First-principles data

1. Ru in P63/mmc, substitutional Al-Al pair on Ru sites, separated by 5.05 Å in a supercell with 96 lattice sites, nominal site-to-site distance 5.06 Å, 1 host atom adjacent to both: PBEsol on rescaled r2SCAN geometries (remark: the same calculation in r2SCAN missed its lab check on indium's pairs in Cu and Ag; the interaction reaches far, so further shells and periodic images may matter) E_b (positive if bound) 0.099 eV
2. atomic C on the Si-terminated tetragonal WSi2(112) surface, lowest-energy site at a coverage of 1.2 C/nm²: rev-vdW-DF2 h_C above the clean-surface top atomic plane 0.44 Å, C–Si nearest-neighbour distance 1.79 Å, C–W nearest-neighbour distance 2.12 Å, C Bader charge -1.90 e
3. aqueous conversion of [ScF5(H2O)]²⁻ (octahedral, singlet) to [ScF5]²⁻ (trigonal bipyramidal, singlet), equation balanced using liquid H2O: PBE0-D3(BJ)/SMD//B3LYP-D4 with no outer waters (remark: not checked against measurements) standard Gibbs free energy change at 25 °C -4.3 kJ/mol
4. the reaction Mo(PF3)2* → Mo(PF3)* + PF3* on Si-terminated Mo3Si(110): optB88-vdW//rev-vdW-DF2 (remark: this method puts whole depositions too far uphill) reaction energy relative to isolated adsorbed species, without coadsorbate interactions 0.07 eV
5. CCHCHC(C)O* dissociation into CHCHC* and CCO* on Rh(211): rev-vdW-DF2 (remark: this method missed its lab check) activation energy from the adsorbed reactant 1.10 eV
6. reaction 8/7 MoSi2(s) + MoCl4(g) → 3/7 Mo5Si3(s) + SiCl4(g): rev-vdW-DF2 (remark: this method missed its lab check, putting depositions too far uphill) electronic reaction energy ΔE_r -2.18 eV, free energy of reaction, ΔG_r, at 200 °C and a partial pressure of 1 bar for each gas -2.01 eV, free energy of reaction, ΔG_r, at 300 °C and a partial pressure of 1 bar for each gas -1.98 eV, free energy of reaction, ΔG_r, at 400 °C and a partial pressure of 1 bar for each gas -1.94 eV
7. a-In–Ga–Zn–O with cation ratio In:Ga:Zn = 4:2:3, In atom (bonded to 5 O; 2.57 Å from the defect) at interstitial H (charge +1; as a hydroxyl; nearest metals In at 2.6 Å, In at 2.7 Å, Zn at 2.9 Å, In at 3.2 Å and In at 3.3 Å): r²SCAN (remark: such values missed their lab check, which had only other elements; a learned potential made the glass) C_Q (e²qQ/h) of ¹¹⁵In 93 MHz, quadrupolar asymmetry 0.50
8. gaseous YCl3(NHMe2), name: trichloro(dimethylamine)yttrium: ωB97X-D3(BJ) Hirshfeld charge of the yttrium atom 0.64 e, per-atom Cl Hirshfeld charge -0.32 e, Hirshfeld charge on the dimethylamine ligand 0.32 e
9. clean alpha-phase Al2O3(0001) substrate after WCl6 adsorption, molecular adsorption, coverage 0.73 nm⁻²: r2SCAN+rVV10 (remark: at best metastable, as a reacted form is lower in r2SCAN+rVV10) shortest adsorbate–surface Cl–Al distance 2.34 Å, largest change in W–Cl bond distance upon adsorption 0.173 Å
10. the reaction CH3CHC* → CH2CHC* + H* on Si-terminated TaSi2(10-12): rev-vdW-DF2 (remark: not checked against measurements; the surface itself rearranges) reaction energy relative to isolated adsorbed species, without coadsorbate interactions -0.03 eV
11. aqueous equilibrium [MoO(OH)3(H2O)] + Cl⁻ + H⁺ ⇌ [MoOCl(OH)2(H2O)2]: LC-ωPBE-D3(BJ)/SMD//B3LYP-D4 with no outer waters and a literature proton hydration energy (remark: not checked against measurements, and ωB97M-V/SMD's mean absolute error on binding constants is 8.1 log units) logarithm of the equilibrium constant (log_10 K) at 25 °C 9.5
12. SiBCN glass (H atomic fraction 8%, model stoichiometry Si28B24N54C8H10), reaction Si-C + H2O → Si-OH + H-C of one molecule with one Si-C bond, at one 2.01 Å bond picked as typical, with the attacked Si bonded to 2 N and 2 C, and the leaving C to 4 Si at angles of 91°, 115° and 117° to the bond, at the transition state: r2SCAN+rVV10 (remark: the glass is a bond-switching model) q_Bader(attacked Si) 2.95 e, partial charge (Bader) on the leaving C -2.57 e, net Bader charge on the reacting molecule's O -1.47 e, net Bader charge on the transferring H 0.62 e
13. reaction Ir(EtCp)(cod)(g) + Al(CH3CH(CH2)CH3)3(g) → IrAl(s) + cyclo[C(CCH2)CHCHCHCH](g) + 1/2 CH2CHCCH(g) + 6 CH3CCH(g) + 8 H2(g), cod: 1,5-cyclooctadiene: ωB97M(2) with measured sublimation enthalpies and rev-vdW-DF2's formation energy of the solid (remark: the same calculation in ωB97M-V missed its lab check) ΔH(298 K) of reaction 17.17 eV
14. the gas-phase ligand exchange Ir(Me-amd)(CO)2 + BH3 → IrH(CO)2 + BH2N(C(CH3)(NCH3))(CH3), Me-amd: N,N'-dimethylacetamidinate: r2SCAN-D4//ωB97X-D3(BJ) (remark: not checked against measurements) relative enthalpy ΔH of the singlet TS in step 1 of 2 at 298 K (separated reactants as zero) -104.4 kJ/mol
15. bare (110) face of W, one impact of a neutral 5 eV Cl atom, at normal incidence, aiming point 0.1 Å from the highest W atom, line of incidence 0.10 Å from surface W and 1.48 Å from W at a depth of 2.1 Å, substrate at 0 K, depths relative to the highest substrate atom, positive into the substrate: r2SCAN molecular dynamics (remark: one trajectory, not a mean) ΔE_pot(t = 1.3 fs) -1.62 eV, ΔE_pot(t = 11.5 fs) -2.66 eV, ΔE_pot(t = 21 fs) -3.37 eV, ΔE_pot(t = 33.6 fs) 4.40 eV, ΔE_pot(t = 37.1 fs) 2.09 eV, ΔE_pot(t = 50.1 fs) -2.81 eV
16. gas-phase dissociation AlMe2(O2CH)⁻ → AlMe(O2CH) + CH3⁻: ωB97M-V//ωB97X-D3(BJ) (remark: not checked against measurements; the ion is at best metastable) E_diss at 0 K 3.59 eV
17. the reaction CoCp2* → Co(Cp)* + (Cp)* on Al/Co-terminated CoAl(110): optB88-vdW//rev-vdW-DF2 (remark: the same calculation in rev-vdW-DF2 missed its lab check; the saddle has no imaginary mode on a rigid slab; DFT didn't follow the whole path) transition-state energy referenced to the vapor-phase reactant -0.31 eV
18. zinc-blende AlP, W(Al) center, +1 charge state with 2 unpaired e⁻, excluding scattering by free carriers: r2SCAN + T-matrix and Boltzmann transport (remark: this method missed its lab check on dopants that give free carriers; the defect's scattering is probably a little low; leaves out scattering by the defect's spin or reorientation) phonon thermal conductivity at 300 K and a defect density of 1 × 10¹⁷ cm⁻³ 105 W m-1 K-1, k_L (300 K, defect conc. 1e18 cm⁻³) 98.3 W m-1 K-1, phononic thermal conductivity at 300 K with 1 × 10¹⁹ defects per cubic centimetre 76.5 W m-1 K-1, κ_latt(300 K) at a defect concentration of 1×10²⁰ cm⁻³ 36.8 W m-1 K-1, lattice thermal conductivity (LTC) with 1 × 10^21 defects/cm^3 at T = 300 K 10.4 W m-1 K-1
19. SiHCl* → SiCl* + H* on the Si-terminated C54-TiSi2(111) surface: harmonic transition-state theory on RPBE//rev-vdW-DF2 log10 of the forward rate coefficient in s⁻¹ at 200 °C 5.9, log10 of the forward rate coefficient in s⁻¹ at 300 °C 7.1, log10 of the forward rate coefficient in s⁻¹ at 400 °C 8.0, log10 k_b (s⁻¹ per site, unit coverages) at 300 °C 9.3
20. freestanding (101)-oriented Hf0.5Zr0.5O2 thin film 3 cation layers thick, cut from the ferroelectric orthorhombic Pca2_1 phase, adsorbate-free, polar axis c, Hf and Zr ordered in alternate layers, +/− faces defined by the as-cleaved polarization: HSE06 on r2SCAN+rVV10 geometries (remark: not checked against measurements) parent bulk phase energy with the monoclinic (P21/c) bulk set to zero 66.5 meV per cation
21. hydroxylated monoclinic ZrO2(-111), with 4.5 bridging OH per nm², O atom (in C6H18N3O3Zr; bonded to H and O; accepting an H bond from O, donating an H bond to O) of the adsorbed product of the step O-Zr(NMe2)3* + O3 → O-Zr(NMe2)2(NMeCH2-OOOH)* (earlier: Zr(NMe2)4 binds at O-H and loses NMe2 as HNMe2), coverage 0.75 per nm²: PBEsol ΔSCF on r2SCAN+rVV10 geometries (remark: not checked against measurements; the product may have lower forms; less sure, as electrons probably drifted into a level that the hole pulls down) O 1s core-level shift (CLS) from O bonded to O in the free O3 molecule -3.06 eV
22. the gas-phase abstraction Ru(dmpd)2 + CH3 → Ru(CH3C(CH2)CHC(CH2)CH2)(dmpd) + CH4, dmpd: 2,4-dimethylpentadienyl: transition-state theory with Eckart tunneling on ωB97M-V//ωB97X-D3(BJ) (remark: not checked against measurements) log₁₀ of the rate coefficient in cm³ molecule⁻¹ s⁻¹ at 100 °C in the high-pressure limit -18.2, log₁₀ of the rate coefficient in cm³ molecule⁻¹ s⁻¹ at 200 °C in the high-pressure limit -17.3, log₁₀ of the rate coefficient in cm³ molecule⁻¹ s⁻¹ at 300 °C in the high-pressure limit -16.6, log₁₀ of the rate coefficient in cm³ molecule⁻¹ s⁻¹ at 400 °C in the high-pressure limit -16.0
23. Hf-site Si in O-enriched W(110)/m-HfO2(010)/W(110) (+5.6 O/nm²), 2.0 Å from the electrode's outer plane at interface 1, at a site bonded to 6 O, 9.4×10¹³ per cm²: HSE (remark: one site in one model; includes another atom's leaving its site) number of electrons donated to the metal gate by the defect, Bader partitioning -0.48, Bader charge of the Si atom 2.31 e
24. lithium adatom on a single layer of InSe in vacuum, with no substrate: rev-vdW-DF2 (remark: a shallow level, mostly set by the cell's size; depends on the cell's size; such values missed their lab check) (+/0) thermodynamic transition level above the valence band edge 1.11 eV, (+/0) thermodynamic transition level below the conduction band edge 0.35 eV, position of the +1/0 defect transition level relative to E_vac -5.04 eV